Calculated properties

Within PBEsol ΔSCF on r²SCAN+rVV10 geometries, a surface Ru atom (bonded to 9 Ru, and to 2 C of the adsorbate; 0.1 Å above the adsorbate-free surface's top heavy atom) beside intact adsorbed CoCp2 on clean Ru(0001) (surface coverage 0.99 nm⁻²) (remark: its lab check passed, but had no case like this; may be in another magnetic state) is found to have an EB(Ru 3d5/2) (EF = 0, calibrated to one experimental line) of 279.58 eV and a XPS chemical shift of Ru 3d5/2 from the substrate component of -0.41 eV.
Within DFT (r2SCAN), the 102 O atoms in amorphous In-Zn oxide (In:Zn = 5:1) (defect-free, quenched sample 7) (remark: not checked against measurements; a learned potential made the glass) is found to have a standard deviation of the initial-state O 1s core-level shift across atoms of 0.30 eV, a lowest initial-state O 1s BE shift relative to the site average of -0.85 eV and a largest positive deviation of the initial-state O 1s core-electron binding energy (CEBE) from its mean over the atoms of 0.73 eV.
anatase-phase TiO2 in which 1 Nd and 1 Ta replace Ti atoms in a cell of 16 formula units (lowest in energy of the arrangements tried, cell shape and volume relaxed, space group P1) was studied in r²SCAN+rVV10 (remark: not checked against measurements), where its shortest unit-cell edge equals 3.782 Å, its intermediate lattice parameter equals 3.808 Å, its longest cell parameter equals 9.921 Å, its volume per formula unit equals 35.71 Å³ and its Δr_max from ideal atomic positions equals 0.72 Å.
the elementary step Ti(CH3CH(CH3)O)4* → Ti(CH3CH(CH3)O)3* + CH3CH(CH3)O* on an Cl-precovered (7.7 nm⁻²) Si-terminated C54-TiSi2(111) slab (surface cell area 1.82 nm²) was studied in r²SCAN+rVV10//rev-vdW-DF2 (remark: the same calculation in rev-vdW-DF2 missed its lab check on clean surfaces' barriers; the surface itself rearranges; the layer rearranges into a higher form than its reference, and a lower one may exist; may include a further rebuilding of the surface; any barrier to entering the layer is left out), where its transition-state energy relative to the gas-phase reactant equals 0.06 eV.
Within rev-vdW-DF2, AlI* on Al/Cu-terminated θ-CuAl2(101) is found to have a ΔZPE_ads of 0.03 eV, a q_Bader(ads) of 0.17 e, a work-function difference between the surface with and without the adsorbate, one adsorbate per 1.41 nm² of 0.35 eV and a highest harmonic wavenumber of the adsorbate of 341 cm-1.
layered hexagonal (held flat) GaN with Li on 8.33% of the cation sites and Hf on 16.7% of the cation sites (stress-free, one quasi-random Ga36Hf8Li4N48 cell) was studied in r²SCAN+rVV10 (remark: not checked against measurements), where its total energy difference with respect to the wurtzite phase equals 263.2 meV per formula unit.
A surface Rh atom (bonded to 9 Rh, and to Cl and Ta of the adsorbate; 0.1 Å above the adsorbate-free surface's top heavy atom; one of 2 alike) beside the adsorbed product of the step TaCl5 → TaCl4* + Cl* on bare Rh(111) (coverage 1.01 per nm²) was studied in r²SCAN+rVV10 (remark: the product may have lower forms), where its minimum bond distance r_min(Rh–Rh) equals 2.65 Å, its upper end of the Rh–Rh bond-length range equals 2.78 Å, its Rh–Cl(ads) bond length equals 2.44 Å and its Rh–Ta(ads) bond length equals 2.77 Å.
Within r²SCAN molecular dynamics, one impact of a neutral 50 eV Ar atom on amorphous SiO2 with a free OH surface concentration of 1.4 × 10¹⁴ cm⁻² (incident at 55° from the normal, on a line that passes 1.36 Å from O 3.6 Å below the top and 1.60 Å from O 4.2 Å below the top, slab at 0 K, depths below the host's highest atom, negative above it) (remark: the total energy wasn't well conserved; one trajectory, not a mean; a learned potential made the glass) is found to have a potential energy change ΔV at 26 fs along the trajectory of 0.39 eV, a potential energy change ΔV at 30.2 fs along the trajectory of 0.38 eV, a potential energy change ΔV at 55.5 fs along the trajectory of 3.91 eV, a potential energy change ΔV at 74.7 fs along the trajectory of 20.65 eV, a potential energy change ΔV at 85.9 fs along the trajectory of 19.98 eV and a potential energy change ΔV at 301.3 fs along the trajectory of 19.52 eV.
The reaction AlMe2(OiPr) → AlMe(OiPr)* + Me* (dissociative adsorption) on clean Pt(111) (1.07 nm² surface cell) was studied in RPBE//r²SCAN+rVV10 (remark: r2SCAN+rVV10 missed its lab check on barriers; a higher saddle may lie on the way; a lower path may exist; its electronic state is in doubt; the saddle covers only a later part of the step; the saddle covers only part of the step), where its reverse barrier equals 0.39 eV.
Within transition-state theory on rev-vdW-DF2//r²SCAN+rVV10, the reaction O-TaCl4* + H2O → O-TaCl3(OH)* + HCl (co-reactant's ligand exchange; following O-H* + TaCl5 → O-TaCl4* + HCl; the grafted Ta is bonded to two O of the surface; one surface proton has also moved) on hydroxylated (0001) slab of hexagonal La2O3 bearing 10.0 OH per square nanometer of surface (1.20 nm² surface cell) (remark: r2SCAN+rVV10 missed its lab check on barriers; a lower path may exist; the products lie above the transition state; the saddle may be that of another motion) is found to have a log10 of the rate coefficient in s⁻¹ for crossing the barrier out of the adsorbed state at 300 °C of 8.7 and a log10 of the rate coefficient in s⁻¹ for crossing the barrier out of the adsorbed state at 400 °C of 9.5.
An ordered monolayer of the phosphonic acid C6H2F5O3P (R-PO(OH)2 → RPO3H* + H*, R = pentafluorophenyl, H* on a surface anion) on clean (10-10) facet of AlN (molecules packed at 2.59 per nm², 2 to a cell) was studied in r²SCAN+rVV10 on rev-vdW-DF2 geometries (remark: this kind of calculation missed its lab check; such changes were mostly too negative; protons moved, so the layer isn't quite the equation's product), where its ΔΦ (vacuum level shift, no band bending) equals 2.25 eV.
interstitial H in amorphous In-Mg oxide (In:Mg = 5:1) (145-atom sample no. 5, Fermi level at the conduction band minimum, against ½H2) was studied in hybrid DFT (HSE06) (remark: a learned potential made the glass; the activation energy is too high, to judge by measurements on In-Ga-Zn oxides), where its sum of the lowest formation energy and the long-range migration barrier, charge +1 equals -0.46 eV.